Compound & Space group & Case & Method & Remark & Result \\
\hline
cristobalite-like germanium diselenide & I-42d, No. 122 & Nb at the Ge position (Nb_Ge) & r2SCAN+rVV10 with HSE06 band edges & a further charge may be stable; this method missed its lab check & upper limit of the stable charge-state range 1 e; lowest stable charge state -2 e \\
(000-1) face of 4H-SiC with one H on each top C atom, after adsorbing 6.1 O atoms per nm² & - & 0.98 nm² cell & r2SCAN+rVV10 & a rebuilt layer, which a real surface needn't reach; from a provisional projection; on the hexagonally stacked one of this polytype's two terraces; this coverage is unstable against its neighbours, or a lower structure was missed & baseline mean ICOHP per surviving Si–C back bond, prior to modification, surface Si that goes on to bond 1 added O -7.16 eV; average Si-C back-bond ICOHP after surface modification (unbroken bonds, surface Si with 1 added O) -7.45 eV \\
beta-gallium oxide & C2/m, No. 12 & pair made of Ti at the Ga position and a missing O atom (Ti_Ga–V_O), on the Ga site with 6 O neighbours at a mean 2.00 Å and the O site with 4 Ga neighbours at a mean 2.01 Å, net spin 0 μB at charge +3 and 1 μB at charge +2 & HISS & one charge is never the lowest (negative U); the pair isn't bound at some charges; from an extrapolated curve; such barriers missed their lab check, and real ones can be far lower & height of the crossing point above the initial-state minimum in the configuration coordinate diagram, electron capture at q = +3 0.23 eV \\
zinc oxide & - & pair made of Ag at the Zn position and Mg at the Zn position (Ag_Zn–Mg_Zn), charge 0, spin 1/2, about C1 symmetry, nucleus: O with 1 Mg at 1.92 Å, 2 Zn at 1.97 to 1.99 Å and 1 Ag at 2.09 Å, 2.09 Å from the atom with the most spin & DD-PBE0 on HSE06 geometries & - & isotropic ¹⁷O hyperfine constant A_iso -19.6 MHz; ¹⁷O anisotropic hfi parameter (A∥ − a)/2 -24.0 MHz; ¹⁷O quadrupolar coupling constant CQ -2.77 MHz; net spin within the atom's Voronoi cell 0.141 electrons \\
the product complex of the gas-phase protolysis Rh(EtCp)(CO)2 + N2H4 → Rh(NH2NH)(CO)2 + EtCpH & - & singlet; EtCpH: 1-ethylcyclopentadiene & ωB97M-V//ωB97X-D3(BJ) & not checked against measurements & H(298 K) − ΣH(free reactants, 298 K) 60.3 kJ mol⁻¹ \\
β-silicon nitride & - & pair made of C at the N position and a missing N atom (C_N–V_N), on the N site with 3 Si neighbours at a mean 1.74 Å and the N site with 3 Si neighbours at a mean 1.74 Å, net spin 0 μB at charge -2 and 1 μB at charge -3 & DD-r2SCAN & the pair isn't bound at some charges; such values missed their lab check & Franck–Condon relaxation energy in charge state -2 after a vertical transition from charge state -3 0.97 eV; HR factor, q = -2, starting at the q = -3 geometry 15; effective phonon frequency ħΩ for charge state -2 in the -2/-3 configuration coordinate diagram 55 meV; Franck–Condon relaxation energy in charge state -3 after a vertical transition from charge state -2 0.87 eV; HR factor, q = -3, starting at the q = -2 geometry 15; effective phonon frequency ħΩ for charge state -3 in the -2/-3 configuration coordinate diagram 51 meV \\
surface reaction RhH(PF3)4(ads) → RhH(PF3)3(ads) + PF3(ads) on CO-covered Rh(111) (5.7 CO per nm²) & - & 1.57 nm² cell & r2SCAN+rVV10//rev-vdW-DF2 & the same calculation in rev-vdW-DF2 missed its lab check on clean surfaces' barriers; the slab's lower magnetic state isn't used & forward barrier Ea,fwd, referenced to the adsorbed reactant 0.09 eV \\
amorphous In-Ga oxide (In:Ga = 1:2) & - & In atom (with a share of the trapped electrons; neighbours O at 2.19, 2.19, 2.27, 2.36 and 2.40 Å; nearest metal Ga at 2.74 Å; 2.23 Å from the defect) at an O vacancy holding one H (charge -1; as H on metal; the missing O was bonded to 1 In and 2 Ga; nearest metals Ga at 1.7 Å, Ga at 1.9 Å, In at 2.2 Å, In at 3.2 Å and Ga at 3.5 Å) & HSE06 ΔSCF on r2SCAN geometries & not checked against measurements; a learned potential made the glass; the structure isn't a minimum in HSE06; metals trap two of the electrons, and in HSE06 such forms are almost never as stable as charge +1; without the cell's charged background, about 0.2 eV higher per unit of positive charge & In 3d chemical shift in binding energy, referenced to the average of all In sites in the defect-free film -0.51 eV \\